Simulation summary

Compound & Symmetry & Method & E$_{coh}$ per atom [eV atom⁻¹] \\
\hline
LiCsSeO$_{4}$ & #216 & AFQMC & 3.898 \\